{"compound": "W3Ge2Si4(100)", "space_group": "C2/m, no. 12", "system": "11.8 Å film", "method": "DFT-LDA", "nearest-neighbor distance averaged over all atoms [angstrom]": 2.509, "slab thickness between the outermost nuclei [angstrom]": 11.16, "min. internuclear distance [angstrom]": 2.390}
{"compound": "YMnSi(100)", "space_group": "P4/nmm, no. 129", "system": "9.7 Å film", "method": "GGA-PBEsol", "E_vac − EF [eV]": 3.55}
{"compound": "BAlN2(100)", "space_group": "Pmn21, no. 31", "system": "9.9 Å film", "method": "GGA-PBE", "VBM depth below vacuum [eV]": 5.12}
{"compound": "Mg3Br5Cl", "system": "2D sheet", "method": "r2SCAN+D3(BJ)", "remark": "doubtful: it includes the strain energy of another functional's geometry", "formation energy [eV/atom]": -1.92}
{"compound": "Sc3Ga2N5", "space_group": "I4/mmm, no. 139", "method": "GGA-PBEsol", "calculated Eg (direct) [eV]": 0.324}
{"compound": "Rb3Cr2Cl9", "space_group": "P63/mmc, no. 194", "system": "W_{Cr} center, 1 in 4", "method": "r²SCAN", "remark": "doubtful", "energy of substitution [eV]": 2.51}
{"compound": "Bi2InSbTe6", "system": "2D sheet", "method": "GGA-PBE", "remark": "doubtful", "VBM depth below vacuum [eV]": 5.26}
{"compound": "TaSnS2Se2", "space_group": "Pm, no. 6", "system": "P_{Se} center (next to 2 Sn and 1 Ta), 1 in 8", "method": "r2SCAN+D3(BJ)", "DOS within ~0.4 eV of EF [states/eV per atom]": 0.289}
{"compound": "Ga2TeSe", "space_group": "P63mc", "system": "sheet, 1 layer", "method": "PBE+D3(BJ)", "effective mass of electrons [m_e]": 0.16}
{"compound": "GaAlS3(010)", "space_group": "Cm, no. 8", "system": "3.6 Å film", "method": "PET-MAD-S 1.6 (machine-learned potential)", "surface energy per unit area [J/m^2]": 0.41}
{"compound": "zinc blende gallium(III) nitride", "lab value": "GaN (P63mc): bulk modulus 180 GPa", "method": "SevenNet-l3i5 (machine-learned potential)", "bulk modulus B [GPa]": 175}
{"compound": "aluminum diboride", "system": "(11-20)-cut slab, about 8 Å thick", "method": "GGA-PBEsol", "DOS within ~0.2 eV of EF [states/eV per atom]": 0.176}
{"compound": "Mo3S4Te2", "system": "V_{Mo} (q = 0) center (next to 3 S and 3 Te) in a sheet, 27-atom cell", "method": "DFT-LDA", "remark": "doubtful", "E_vac − EF [eV]": 4.65}
{"compound": "Mo2SeS3", "space_group": "Cm, no. 8", "system": "2D sheet, 2 layers", "method": "vdW-DF-C09", "calculated Eg (direct) [eV]": 1.608}
{"compound": "CoNi2RuSi8", "space_group": "P4/mmm, no. 123", "method": "GGA-PBE", "formation energy [eV/atom]": -0.39}
{"compound": "Bi2Sb4Se6Te3", "space_group": "C2/m, no. 12", "system": "2D sheet, 2 layers", "method": "PBEsol+D3(BJ)", "calculated E_gap [eV]": 0.50}
{"compound": "Mg3B2S6", "space_group": "Pnnm, no. 58", "method": "PET-MAD-S 1.6 (machine-learned potential)", "average volume per atom [Å³/atom]": 18.4}
{"compound": "CoAg3", "space_group": "Pm-3m, no. 221", "method": "GGA-PBEsol", "bulk modulus B [GPa]": 130}
{"compound": "Zn4SSeTe2", "space_group": "P3m1", "system": "B substituting for Zn (next to 1 S and 3 Te), 1 in 16", "method": "GGA-PBE", "remark": "doubtful", "net magnetic moment of the simulation cell (spin only) [Bohr magnetons]": 0.417, "maximum spin magnetic moment on a single atom [Bohr magnetons]": 0.024}
{"compound": "orthorhombic dimolybdenum carbide(010)", "system": "9.1 Å film", "method": "GGA-PBE", "surface energy per unit area [J/m^2]": 2.99}
{"compound": "TiCo2Al", "space_group": "P4/mmm", "system": "(110) surface, 4.2 Å film", "method": "GGA-PBE", "nearest-neighbor distance averaged over all atoms [angstrom]": 2.418, "slab thickness between the outermost nuclei [angstrom]": 2.322, "min. internuclear distance [angstrom]": 2.401}
{"compound": "Nb4S5Se3", "space_group": "P3m1", "system": "Cl substituting for S (site 4 of 5), 6.67% Cl", "method": "r2SCAN+D3(BJ)", "remark": "doubtful: the average over energy may be far from the value at the Fermi level itself, and can even change the other way", "DOS within ~0.4 eV of EF [states/eV per atom]": 0.648}
{"compound": "In2Al5AsSb6", "space_group": "P1, no. 1", "system": "Pb_{Al} center (site 4 of 5), 1 in 10", "method": "GGA-PBEsol", "lattice parameter along the a axis [angstrom]": 4.414, "cell length b [angstrom]": 9.838, "cell parameter along the c axis [angstrom]": 10.82, "avg. dopant–NN distance (4 neighbors) [angstrom]": 2.931, "relative change in volume per atom [%]": 2.712}
{"compound": "RuCuAl4", "space_group": "I422, no. 97", "system": "Co_{Ru} center, 1 in 4", "method": "GGA-PBEsol", "DOS within ~0.4 eV of EF [states/eV per atom]": 0.485}